Crystal  Case  Method  Remark  Result
the reaction Ru(C2H5)(CO)* → Ru(C2H5)* + CO* on Ru(10-15)  -  r2SCAN+rVV10//rev-vdW-DF2  the same calculation in rev-vdW-DF2 missed its lab check  forward activation barrier from the adsorbed reactant 0.13 eV
reaction MoO2(CH3C(O)CHC(CH2)O)(acac)* → MoO2(acac)* + CH3C(O)CHC(CH2)O* on Mo(321)  acac: acetylacetonate  RPBE//rev-vdW-DF2  the barrier may be far too high, as the path may not begin at the reactant's lowest pose; an earlier saddle may be higher  forward activation barrier from the adsorbed reactant 0.71 eV
loss of one H atom from adsorbed CH$_3$CHC to the Ir(111) surface, leaving CH$_2$CHC* and H*  -  optB88-vdW//rev-vdW-DF2  the same calculation in rev-vdW-DF2 missed its lab check  forward activation barrier from the adsorbed reactant 0.88 eV
breakdown of RhCl(CO)$_2$* into RhCl(CO)* and CO* on an Rh(111) surface carrying a preadsorbed H layer of 11.9 atoms per nm²  slab area 1.01 × 10⁻¹⁴ cm² per cell  RPBE//rev-vdW-DF2  -  forward activation barrier from the adsorbed reactant 0.24 eV; energy of the activated complex relative to the reactant in the gas phase -0.97 eV; change in apparent activation energy relative to the clean surface, both measured from the gas phase 0.69 eV
the reaction C2H6* → C2H5* + H* on Al-terminated θ-CuAl2(001)  -  RPBE//rev-vdW-DF2  -  forward activation barrier from the adsorbed reactant 1.58 eV; energy of the activated complex relative to the reactant in the gas phase 1.67 eV
Mo(CO)4(ads) → Mo(CO)3(ads) + CO(ads) on Si-terminated t-MoSi2(112)  -  RPBE//rev-vdW-DF2  -  forward activation barrier from the adsorbed reactant 0.75 eV